Compound  Functional  Remark  Energy of the configuration with broken surface bonds relative to the lowest-energy intact one [eV]
cluster of 4 Ir atoms on TiN(111) where the next N layer is replaced in full by NH  r2SCAN+rVV10  an idealized termination; this method missed its lab check; reactions weren't searched for, so a lower one may exist  -0.63
supported Co_6 cluster on the θ-TaN(0001) surface with a complete NH layer in the next N positions  PBEsol  an idealized termination; the same calculation in r2SCAN+rVV10 missed its lab check; reactions weren't searched for, so a lower one may exist  -0.98
adsorbed Mo cluster of 6 atoms on alpha-cristobalite SiO2 (101) having 4.9 NH2 sites per nm²  r2SCAN+rVV10  the surface is metastable, as it has a lower form; this method missed its lab check; reactions weren't searched for, so a lower one may exist  -0.51
Cu3 cluster adsorbed on Si(110) with 1 ML H (H to top Si atom ratio of 1:1)  r2SCAN+rVV10  this method missed its lab check; reactions weren't searched for, so a lower one may exist  -2.10